| Formula | Space group | Method | Permittivity at 633 nm (ε1) | Permittivity at 633 nm (ε2) |
|---|---|---|---|---|
| cubic lanthanum palladium sulfide LaPd<sub>3</sub>S<sub>4</sub> | Pm-3n, No. 223 | DFT-r2SCAN | 7.5 | 13 |